Computed values

1. single adsorbed gold atom on (110)-oriented tantalum strained 3% in biaxial tension: RPBE (remark: the same calculation in r2SCAN+rVV10 missed its lab check on metal adatoms) adatom adsorption energy, E_ads = E(slab+atom) − E(slab) − E(atom) -3.679 eV